{"formula": "O-covered Ir(100) at a coverage of 20.4 O atoms/nm², starting from the clean surface", "case": "simulation cell with a 1.18 nm² cross-section parallel to the surface", "xc": "r2SCAN+rVV10", "remark": "a rebuilt layer, which a real surface needn't reach; r2SCAN+rVV10's magnetism here may be an artefact; this coverage is unstable against its neighbours, or a lower structure was missed", "broken backbonds per supercell": 40}
{"formula": "rearranged form of bare monoclinic ZrO2(001), after replacing 0.9 O per nm² by S", "case": "simulation cell with a 1.07 nm² cross-section parallel to the surface", "xc": "r2SCAN+rVV10", "broken backbonds per supercell": 0}